crystal, symmetry, system, theory, remark, result
Mn2Ni, Pnma, -, r2SCAN+rVV10, -, max. atomic moment 3.52 μB; saturation magnetization 0.00 T; magnitude of the spin polarization at the Fermi level 0.00 %; E(lowest non-FM order) − E(FM) -99 meV per magnetic atom
KFeH4P4O14, P-1, -, r2SCAN+rVV10, -, mean atomic volume 11.2 Å^3/atom
rock-salt MgTe, -, (110) slab, r²SCAN, -, surface energy per unit area 0.40 J/m²
TlTbTe2, R-3m, -, r2SCAN+rVV10, 4f moments left out, net magnetic moment μ 0.00 μ_B/atom